DFT results

## triclinic La2AgAuO4 (P-1), +2% [010] uniaxial strain
r²SCAN-L results
calculated Eg (direct): 2.066 eV

## KNCO (R3m)
HSE06 results
calculated Eg (direct): 6.030 eV